Calculated properties

Task: estimate the PBE+D3 result for Cu2Bi2Al2S3Cl8 [P63/m] (remark: doubtful: it includes the strain energy of another functional's geometry).
Answer: formation energy -1.08 eV per atom

Task: estimate the r²SCAN result for Nb_Ti in TiO2 [#62] (substituted fraction x = 1/8) (remark: doubtful).
Answer: net spin moment of the cell 0.164 μB and largest spin moment on one atom 0.033 μB

Q: What does GGA-PBEsol give for Pt_Cu in Al2CuRu [#67] (substituted fraction x = 1/8)?
A: The lattice constant a is 5.080 Å, the lattice constant b is 8.140 Å, the lattice constant c is 5.124 Å, the mean distance from the doped site to its 12 nearest neighbours is 2.697 Å and the change in volume per atom is 0.861 %.

Q: What does DFT-LDA give for AlGaP2 (11-20) [#156] (thickness t = 5.8 Å) (remark: doubtful: it includes the strain energy of another functional's geometry)?
A: The surface energy is 1.05 J/m².

Q: What does GGA-PBE give for Al4BP5 [#8] (remark: doubtful)?
A: The electron effective mass is 0.42 electron masses.

Q: What does GGA-PBEsol give for Ga2In3P3As2 [#160]?
A: The lattice constant a is 4.093 Å, the lattice constant c is 50.28 Å, the density is 4.963 g/cm³, the mean distance to the nearest neighbour is 2.455 Å and the shortest distance between two atoms is 2.351 Å.

Q: What does PBE+D3(BJ) give for rock salt AlN (110) (thickness t = 4.3 Å)?
A: The surface energy is 4.08 J/m².

Q: What does r2SCAN+rVV10 give for In2Au (100) [#129] (thickness t = 5.3 Å)?
A: The density of states within about 0.2 eV of the Fermi level is 0.372 states/eV per atom.

Task: estimate the HSE result for a sheet of Pb3Bi2Sb4Te12.
Answer: electron affinity 4.32 eV

Task: estimate the PBE+D3 result for Te_Zn^{0} (site 1 of 3) in Zn3HgTe4 [#156] (32-atom supercell).
Answer: calculated widest gap near the Fermi level 0.344 eV and calculated gap between filled and empty levels 0.344 eV

Q: What does GGA-PBEsol give for Br substituting for Te (next to 1 Bi and 5 Sb) in BiSb3SeTe5 [P1] (1 in 15)?
A: The lattice constant a is 4.265 Å, the lattice constant b is 7.436 Å, the lattice constant c is 10.18 Å, the mean distance from the doped site to its 6 nearest neighbours is 3.207 Å and the change in volume per atom is 0.219 %.

Q: What does GGA-PBE give for Cl substituting for O in Cu2O [Cmme] (under +2.4% of biaxial strain in the (110) plane, 1 in 8)?
A: The calculated widest gap near the Fermi level is 0.416 eV and the calculated gap between filled and empty levels is 0.000 eV.
When undoped Cu2O (phase not stated) is measured, the band gap is 2.1 eV (low temperature, from exciton series, optical absorption).

Q: What does r²SCAN give for SnGe [P3m1]?
A: The density of states within about 0.4 eV of the Fermi level is 0.118 states/eV per atom.

Q: What does DFT-LDA give for Sn3Ge4C3 [#8]?
A: The volume is 17.8 Å³ per atom.

Q: What does PBE+rVV10L give for Bi substituting for Te in Ga4TeSeS2 [P3m1] (1 in 4) (remark: doubtful: the moment doesn't fit the electron count, so bands are partly filled on this k-mesh)?
A: The calculated gap between filled and empty levels is 0.000 eV.

Q: What does r²SCAN give for FeLiP (100) [#129] (thickness t = 9.1 Å) (remark: doubtful)?
A: The density of states within about 0.2 eV of the Fermi level is 0.525 states/eV per atom.